Simulation summary

At the PBEsol level, monoclinic intermetallic AgCuIn (No. 8) shows an a of 13.44 Å, a length of lattice vector b of 4.468 Å, a unit-cell parameter c of 7.924 Å, a density of 9.663 g/cc, an average nearest-neighbour interatomic distance of 2.676 Å and a β angle of the conventional unit cell of 124.2 deg.